Calculated properties

Compound  Symmetry  Functional  Result
Tc2Os7C  P63/mmc  r2SCAN meta-GGA  cell volume per atom 13.2 Å³ per atom
Ta2O3BrCl3  C2/m  HSE06 hybrid DFT  calculated energy gap 3.57 eV
YMgNiAl3  Cmcm  r2SCAN meta-GGA  net magnetic moment μ 0.00 μB/atom
ReAl  P4/nmm  r2SCAN meta-GGA  ρ_calc 12.55 g/cm3; decomposition energy ΔEd (compound minus competing phases) -25 meV/atom; atomization energy per atom 5.93 eV atom⁻¹; density of states at the Fermi level 0.15 per eV per atom
monoclinic RbH2PO4  P21/m  a symmetry test for polarity (on r²SCAN+rVV10's structure)  intrinsic coercive field 0.0 MV/cm
RaZrO3  Pm-3m  r²SCAN, of the electrons alone, at long wavelengths  index of refraction 2.135; birefringence magnitude 0.000
Au3ScCl6  R-3  r²SCAN+rVV10  pressure dependence of the mean index of refraction d⟨n⟩/dP 65.43 10⁻³ per GPa; maximum stress-optic coefficient 53.7 per TPa; maximum acousto-optical figure of merit n⁶p²/(ρv³) for longitudinal sound waves 253.85 10⁻¹⁵ s³/kg; maximum n⁷p²/(ρv) for Brillouin scattering 1231.2 10⁻⁹ m² s/kg
W2Sb3O9(BO3)  P1  r2SCAN meta-GGA  cell volume per atom 15.3 Å³ per atom